Task: estimate the HISS result for one added water molecule (whole or as two hydroxyls) in amorphous In-Ga oxide (In:Ga = 2:1) (at a site beside a void where it rests at charge 0 as two hydroxyls, with O bonded to In at 2.12 Å, In at 2.27 Å, In at 2.50 Å, and O bonded to Ga at 1.99 Å, In at 2.12 Å, Fermi level at the conduction band minimum, against water vapour) (remark: a learned potential made the glass; not checked against measurements, and a related check on crystals missed; without dispersion; one site in one model).
Answer: formation energy at charge 0 -1.25 eV

Task: estimate the rev-vdW-DF2 result for COOH adsorbed on Ru(0001) precovered with 1.3 (Cp) per nm² (1.59 nm² cell) (remark: this method missed its lab check on clean surfaces).
Answer: formation energy (gas-phase references: H2O, CH4, H2) 0.89 eV

Q: What does HISS give for nitrogen incorporated in place of oxygen in an amorphous oxide of In, Ga and Zn in the atomic ratio 3:2:1 (on a fourfold O site with Ga (1.88, 1.89 Å) and In (2.25, 2.29 Å) neighbors in the pristine host, Fermi energy at the conduction band edge, with respect to ½N2 and ½O2) (remark: a learned potential made the glass; not checked against measurements, and a related check on crystals missed; one site in one model)?
A: The formation energy at charge +1 is 6.29 eV and the formation energy at charge -1 is 3.63 eV.

Task: estimate the RPBE//rev-vdW-DF2 result for CHOH on F-precovered Ir(111) (11.6 F/nm²) (1.03 nm² of surface per periodic cell) (remark: the same calculation in rev-vdW-DF2 missed its lab check on clean surfaces).
Answer: formation energy (gas-phase references: CH4, H2O, H2) 0.91 eV and shift in adsorption energy vs. the clean surface (positive if weaker) -0.64 eV

Task: estimate the RPBE//rev-vdW-DF2 result for AlBrI adsorbed on Al/Sc-terminated Al3Sc(111) (remark: the same calculation in rev-vdW-DF2 missed its lab check).
Answer: formation energy w.r.t. Al(s) + HBr(g) + HI(g) + H2(g) -2.73 eV

Task: estimate the HSE result for an interstitial N2 molecule in amorphous In-Zn oxide (In:Zn = 1:3) (at a site beside a void where it rests at charge 0 as an N2 molecule, with N bonded to no metal, and N bonded to no metal, Fermi level at the conduction band minimum, against N2 gas) (remark: a learned potential made the glass; not checked against measurements; without dispersion; one site in one model).
Answer: formation energy at charge 0 1.99 eV

Q: What does r²SCAN+rVV10//rev-vdW-DF2 give for cyclo-CH2CHCHCHCHCH adsorbed on Rh(111) (remark: the same calculation in rev-vdW-DF2 missed its lab check; the slab's lower magnetic state isn't used)?
A: The formation energy ΔEf with respect to gaseous CH4 and H2 is 4.49 eV.

Q: What does optB88-vdW//rev-vdW-DF2 give for CHNH/Mo(111) (remark: the same calculation in rev-vdW-DF2 missed its lab check)?
A: The formation energy (gas-phase references: CH4, NH3, H2) is 0.59 eV.

Q: What does RPBE//rev-vdW-DF2 give for CHC(O)CHO/Cu(111) (remark: the same calculation in rev-vdW-DF2 missed its lab check)?
A: The formation energy (gas-phase references: CH4, H2O, H2) is 6.69 eV.

Q: What does HSE give for a-Ga-Zn-O (Ga:Zn = 1:1) containing an H_i defect (site mean, EF set to the CBM, μ = ½E(H2)) (remark: a learned potential made the glass; not checked against measurements; some of its traps are shallow in r2SCAN, and may ionise in a larger cell)?
A: The formation energy at charge -1 is 0.34 eV.

Task: estimate the rev-vdW-DF2 result for BN on Si-terminated tetragonal MoSi2(112) (remark: this method missed its lab check).
Answer: formation energy (gas-phase references: BH3, NH3, H2) -0.55 eV

Task: estimate the rev-vdW-DF2 result for TaCp(CO)2 adsorbed on Al-terminated Al3Ta(110) (remark: this method missed its lab check; some starts fell apart, so it may be short-lived).
Answer: formation energy w.r.t. Ta(s) + CH4(g) + H2O(g) + H2(g) 7.29 eV

Q: What does HISS give for oxygen vacancy (V_O) close to the interface between amorphous SiO2 and amorphous InGaZnO4 (at a depth of 5.4 Å in amorphous InGaZnO4 from interface 1, with 2 Ga, 1 In and 1 Zn nearest neighbors, EF = E_VBM of a-InGaZnO4, relative to molecular O2) (remark: one site in one model; not checked against measurements)?
A: The formation energy of the defect with charge q = 0 is 4.64 eV.

Q: What does r²SCAN+rVV10//rev-vdW-DF2 give for MoO(OH)Cl2 adsorbed on Mo/N-terminated β-Mo2N(001) (remark: the same calculation in rev-vdW-DF2 missed its lab check)?
A: The formation energy w.r.t. Mo(s) + HCl(g) + H2O(g) + H2(g) is -6.26 eV.

Task: estimate the optB88-vdW//rev-vdW-DF2 result for Me-amd adsorbed on Al-terminated θ-CuAl2(001) precovered with 10.9 Al per nm² (1.46 nm² cell, Me-amd: N,N'-dimethylacetamidinate) (remark: the same calculation in rev-vdW-DF2 missed its lab check on clean surfaces).
Answer: formation energy (gas-phase references: CH4, NH3, H2) 2.22 eV and shift in adsorption energy vs. the clean surface (positive if weaker) 0.04 eV

Q: What does rev-vdW-DF2 give for Al(CH3)3F adsorbed on W(110) (remark: this method missed its lab check; a pose with a barely broken bond is lower; some starts fell apart, so it may be short-lived)?
A: The formation energy w.r.t. Al(s) + CH4(g) + HF(g) + H2(g) is -0.89 eV.

Task: estimate the optB88-vdW//rev-vdW-DF2 result for CN/Co(0001) (remark: the same calculation in rev-vdW-DF2 missed its lab check).
Answer: formation energy (gas-phase references: CH4, NH3, H2) 1.87 eV

Task: estimate the r²SCAN result for nitrogen substituting for oxygen in amorphous InGaZnO4 with a low density of 4.75 g/cm³ (O site, original bond lengths 1.86 Å (Ga) and 1.96, 2.00, 2.07 Å (Zn), Fermi energy at the CBM, relative to ½N2 and ½O2) (remark: a learned potential made the glass; not checked against measurements, and a related check on crystals missed; one site in one model).
Answer: formation energy at charge -1 4.11 eV

Task: estimate the RPBE//rev-vdW-DF2 result for CH3C(CH3)NC(CH3)N* on Co/Si-terminated CoSi(100) (remark: the same calculation in rev-vdW-DF2 missed its lab check).
Answer: formation energy (gas-phase references: CH4, NH3, H2) 6.37 eV

Q: What does r²SCAN+rVV10//rev-vdW-DF2 give for CH3C on the Si/Ti-terminated C54 TiSi2(131) surface (a < b < c setting) (remark: the same calculation in rev-vdW-DF2 missed its lab check)?
A: The formation energy ΔEf with respect to gaseous CH4 and H2 is 1.49 eV.

Task: estimate the r²SCAN+rVV10//rev-vdW-DF2 result for adsorbed OH on the Si-terminated (011) facet of IrSi (axes chosen so that b < a < c) (remark: the same calculation in rev-vdW-DF2 missed its lab check).
Answer: formation energy ΔEf with respect to gaseous H2O and H2 -1.43 eV

Task: estimate the HISS result for one added water molecule (whole or as two hydroxyls) in amorphous In-Ga-Zn oxide (In:Ga:Zn = 10:1:1) (at a site beside a void where it rests at charge 0 as two hydroxyls, with O bonded to In at 2.24 Å, In at 2.24 Å, In at 2.25 Å, and O bonded to Zn at 1.95 Å, In at 2.15 Å, Fermi level at the conduction band minimum, against water vapour) (remark: a learned potential made the glass; not checked against measurements, and a related check on crystals missed; without dispersion; one site in one model).
Answer: formation energy at charge 0 -1.49 eV

Task: estimate the optB88-vdW//rev-vdW-DF2 result for IrF2* on Al/Ir-terminated IrAl(110) (remark: the same calculation in rev-vdW-DF2 missed its lab check).
Answer: formation energy E_f with respect to solid iridium and gaseous HF and H2 0.39 eV

Task: estimate the RPBE//rev-vdW-DF2 result for N(CH3)2 adsorbed on Ru/Si-terminated CsCl-type RuSi(110) (remark: the same calculation in rev-vdW-DF2 missed its lab check).
Answer: formation energy (gas-phase references: CH4, NH3, H2) 2.69 eV

Q: What does HISS give for a-In-Ga-Zn-O (In:Ga:Zn = 5:1:6) containing an O_i defect (at a site where it rests at charge 0 as a peroxide ion, with O bonded to Zn at 2.00 Å, In at 2.18 Å, and O bonded to Zn at 2.05 Å, In at 2.20 Å, In at 2.34 Å, Fermi level at the conduction band minimum, against ½O2) (remark: a learned potential made the glass; not checked against measurements, and a related check on crystals missed; one site in one model)?
A: The formation energy at charge 0 is 1.05 eV.

Task: estimate the HSE result for nitrogen incorporated in place of oxygen in an amorphous oxide of In, Ga and Zn in the atomic ratio 3:1:1 (O site, original bond lengths 2.00 Å (Ga) and 2.19, 2.32, 2.34 Å (In), Fermi energy at the CBM, relative to ½N2 and ½O2) (remark: a learned potential made the glass; not checked against measurements, and a related check on crystals missed; one site in one model).
Answer: formation energy at charge +1 5.70 eV and formation energy at charge -1 4.14 eV

Task: estimate the r²SCAN result for an O vacancy near the interface of amorphous HfO2 on amorphous InGaZnO4 (0.0 Å into the amorphous HfO2 from interface 1, at a site bonded to 2 Hf + 1 In + 1 Zn, Fermi level at the VBM of amorphous InGaZnO4, against O2 molecules) (remark: one site in one model; includes a wider rearrangement of the stack; not converged with the cell's size; not checked against measurements).
Answer: formation energy of the defect with charge q = +1 2.69 eV

Q: What does HSE06 (relaxed in HSE06) give for a-In-Ga-Zn-O (In:Ga:Zn = 4:2:3) containing an F_i defect (site occupied as fluoride at defect charge -1, F lying 2.25 and 2.28 Å from two In cations and 2.29 Å from one Zn, electron chemical potential at the CBM, ½F2 reference state) (remark: a learned potential made the glass; not checked against measurements; one site in one model)?
A: The formation energy at charge -1 is -3.08 eV.

Q: What does DD-PBE0 give for self-localized holes in the peroxide configuration (q = +2) in an amorphous Ga-Zn-O network with 2 Ga to every 1 Zn (within a few Å of a VBM O site (initial bond lengths: O–Ga 1.82 Å, O–Zn 1.90 and 1.94 Å), EF = E_CBM, vs. defect-free film) (remark: a learned potential made the glass; not checked against measurements, and a related check on crystals missed; one site in one model)?
A: The formation energy at charge +2 is 5.68 eV.

Task: estimate the HSE result for Zn substituting for Al near the a-Al2O3/a-InGaZn4O7 interface (5.2 Å into the amorphous Al2O3 from interface 1, at a site bonded to 4 O, Fermi level at the VBM of amorphous InGaZn4O7, against hcp Zn and fcc Al) (remark: one site in one model; a hybrid's energy for a metal is a doubtful reference; not checked against measurements).
Answer: formation energy of the defect with charge q = +1 4.60 eV, formation energy of the defect with charge q = 0 5.66 eV and formation energy of the defect with charge q = -1 6.55 eV

Q: What does RPBE on r²SCAN geometries give for a single W vacancy in amorphous W39Si23N38 (site average) (remark: not checked against measurements; a learned potential made the glass; sites were chosen for an easy hop of the host's atom)?
A: The ΔEf relative to bulk tungsten is 0.97 eV.

Task: estimate the r²SCAN result for substitutional F on the O site in amorphous Ga-Zn-O (Ga:Zn = 1:5) (O site, original bond lengths 1.82 Å (Ga) and 1.96, 2.02, 2.38 Å (Zn), Fermi energy at the CBM, relative to ½F2 and ½O2) (remark: a learned potential made the glass; not checked against measurements; one site in one model).
Answer: formation energy at charge +1 -0.66 eV and formation energy at charge -1 0.27 eV